## TiWPb (space group P4/nmm)
DFT-r2SCAN results
energy of formation: 0.0 eV/atom

## Ga₂AgKO₄ (space group Pc, no. 7)
DFT-HSE06 results
energy of formation: -1.6 eV/atom

## Al₂Ga₈Be₆Mg₃N₁₆ (space group P3̄m1, no. 164)
DFT-r2SCAN results
energy of formation: -0.9 eV/atom

## Bi₁₄O₂₄S (space group Cm, no. 8)
DFT-HSE06 results
energy of formation: -1.2 eV/atom

## Zr₂ScKO₂N₂ (space group R3̄m, no. 166)
DFT-r2SCAN results
energy of formation: -2.4 eV/atom

## CrB-type ScSi (space group Cmcm)
DFT-r2SCAN results
energy of formation: -0.9 eV/atom

## Ti₄SiC₃ MAX phase
DFT-r2SCAN results
energy of formation: -0.9 eV/atom

## PbP₂N₄ (space group Pna2₁, no. 33)
r2SCAN+rVV10 results
energy of formation: -0.5 eV/atom